Formula & Space group & System & Method & Result \\
\hline
ordered Ge$_{1.5}$Si$_{1.5}$N$_4$ & R3, no. 146 & -1.6% (0001) biaxial strain & PET-MAD-S 1.6 (machine-learned potential) & V/N 10.1 A^3/atom \\
HfTiSi2O8 & I-4m2 & -1.2% biaxial strain in the (001) plane & DFT (PBEsol) & hole effective mass (harmonic mean over directions) 1.945 m_e \\
Ni$_2$InSb & P$\bar{6}$m2, no. 187 & - & revPBE & calculated E$_g$ 0.00 eV \\
AlPtRhFe & Pmmm, no. 47 & +3% [010] uniaxial strain & DFT-LDA & magnetization M 0.93 μ_B/atom \\
ordered InAg$_2$Cl$_{2.5}$Br$_{0.5}$ & P3m1, no. 156 & +2% biaxial strain in (10$\bar{1}$0), no Poisson relaxation & DFT (PBE) & average nearest-neighbor distance ⟨d$_{NN}$⟩ 2.738 Å; d$_{min}$(Ag–first shell) 2.616 Å; longest Ag bond length in the first coordination shell 2.772 Å \\
Sn$_2$Ni$_2$La & I4/mmm, no. 139 & at a pressure of 8 GPa & MS2 & electronic DOS in a window of about ±0.2 eV centered on the Fermi energy 0.729 states/eV per atom \\
NbN (niobium mononitride) & P6$_3$mc, no. 186 & - & PET-OMat-S (machine-learned potential) & E − E(P63/mmc) 196.5 meV atom⁻¹ \\
anatase-type ZrO2 & I41/amd & -1.5% biaxial strain in the (001) plane & PET-OMat-S (machine-learned potential) & strain energy 5.287 meV atom⁻¹; mean in-plane stress (negative in compression) -3.871 GPa \\